Simulation summary

1. In$_{3}$Ga$_{3}$SSe$_{5}$ (space group Cm), biaxially strained by +0.5% in the (001) plane: r2SCAN+D3(BJ) lowest optical phonon at the zone centre (negative if imaginary) 46.75 cm⁻¹
2. t-zirconium oxide, uniaxial strain ∥ [001]: +2%: DFT (r2SCAN) lowest optical phonon at the zone centre (negative if imaginary) 88.68 cm⁻¹, mean lattice thermal conductivity at 300 K 4.684 W/(m K), lattice thermal conductivity across the c axis at 300 K 5.218 W/(m K), lattice thermal conductivity along the c axis at 300 K 3.615 W/(m K), mean lattice thermal conductivity at 300 K with a single isotope of each element 4.697 W/(m K) [measured: unstrained ZrO2 (P42/nmc): thermal conductivity = 2.3 W/(m K) (TZP ceramic); unstrained ZrO2 (tetragonal, P42/nmc): thermal conductivity = 3 W/(m K) (ceramic, yttria-stabilised (Y-TZP)), thermal conductivity = 2.5 W/(m K) (ceramic, 293 K, Y2O3-stabilised (Y-TZP))]
3. Li$_{5}$Ni (space group P-62m): DFT (r2SCAN) lowest optical phonon at the zone centre (negative if imaginary) 115.0 cm⁻¹
4. Zr$_{3}$Co (space group Cmcm), +0.75% shear, axes [010] and [001]: EAM (force field) (remark: doubtful: it relaxed to a cell whose proportions differ from the given one's by over 8%) lowest optical phonon at the zone centre (negative if imaginary) 73.92 cm⁻¹
5. Mg$_{2}$Sn$_{4}$S$_{5}$Se (space group Pmm2): DFT (PBEsol) lowest optical phonon at the zone centre (negative if imaginary) -56.16 cm⁻¹
6. VB (space group Pnma): SevenNet-0 (machine-learned potential) lowest optical phonon at the zone centre (negative if imaginary) 174.6 cm⁻¹
7. In$_{2}$PbBr$_{6}$ (space group R3): DFT (r2SCAN) lowest optical phonon at the zone centre (negative if imaginary) 35.27 cm⁻¹, mean electronic relative permittivity 4.239, long-wavelength refractive index (mean over directions) 2.059
8. Rh$_{3}$Al$_{5}$ (space group P-6m2): DFT (PBEsol) lowest optical phonon at the zone centre (negative if imaginary) 55.10 cm⁻¹, resistivity from phonons at 300 K (in the basal plane) 14.79 μΩ cm, resistivity from phonons at 300 K (along c) 8.991 μΩ cm, electron-phonon coupling constant λ 0.332, electrons' mean free path at 300 K 10.43 nm
9. GaAlNAs (space group P-4m2): DFT (r2SCAN) lowest optical phonon at the zone centre (negative if imaginary) 80.28 cm⁻¹
10. ZnScSe$_{2}$ (space group R-3m): DFT (PBEsol) lowest optical phonon at the zone centre (negative if imaginary) 82.89 cm⁻¹, resistivity from phonons at 300 K (in the basal plane) 66.64 μΩ cm, resistivity from phonons at 300 K (along c) 36.73 μΩ cm, electron-phonon coupling constant λ 0.395, electrons' mean free path at 300 K 4.340 nm
11. Sr$_{3}$Bi$_{2}$Se$_{6}$ (space group R-3m), uniaxial strain ∥ [1-100]: -0.5%: rVV10 lowest optical phonon at the zone centre (negative if imaginary) 24.00 cm⁻¹
12. zirconium monogermanide (ZrGe) (space group Cmcm), biaxially strained by +1.5% in the (001) plane: DFT-LDA lowest optical phonon at the zone centre (negative if imaginary) 94.13 cm⁻¹
13. zinc-blende boron nitride, +1.5% shear, axes [110] and [001]: GFN1-xTB (tight binding) lowest optical phonon at the zone centre (negative if imaginary) 990.1 cm⁻¹
14. Au$_{4}$Mg$_{3}$In$_{5}$ (space group P-43m): hybrid DFT (HSE06) lowest optical phonon at the zone centre (negative if imaginary) 63.34 cm⁻¹
15. CuPt4 (space group I4/m), +0.8% biaxial strain in the (001) plane: MEAM (force field) lowest optical phonon at the zone centre (negative if imaginary) 97.40 cm⁻¹
16. MnHfN$_{2}$ (space group P3m1): SevenNet-0 (machine-learned potential) lowest optical phonon at the zone centre (negative if imaginary) 101.4 cm⁻¹